Task: estimate the r2SCAN+U result for Co2Mn4O11 (P-1).
Answer: theoretical Eg (direct) 1.33 eV